First-principles data

ScGaO3 [C2/c] was studied in r2SCAN, where its CBM effective mass equals 0.55 m0. La2Ni16In [R3m] was studied in r2SCAN + SOC, where its magnetocrystalline anisotropy energy per unit volume equals 0.50 MJ/m³, its E_MCA equals 0.049 meV per magnetic atom, its anisotropy field equals 4.4 T, its hardness parameter κ equals 2.76, its upper limit of the energy product equals 17 kJ/m³ and its total spin magnetisation (μ₀M_spin) equals 0.29 T. Within r2SCAN, Mg5Au2Sn2 [Cmce] is found to have a number of electrons in occupied 5d states per Au atom of 9.8, an EF-referenced center of mass of the occupied Au 5d partial DOS of -5.17 eV, a number of electrons in occupied 5s states per Sn atom of 1.8, an EF-referenced center of mass of the occupied Sn 5s partial DOS of -7.14 eV, a number of electrons in occupied 5p states per Sn atom of 3.6 and an EF-referenced center of mass of the occupied Sn 5p partial DOS of -2.23 eV. Within r2SCAN+rVV10, C10H10N2S6 [P-1, No. 2] is found to have a conduction-band effective mass at 3° to the b direction of 0.76 m0, a me* (15° from c*) of 4.6 m0 and an effective electron mass at 14° to the a direction of 26 m0.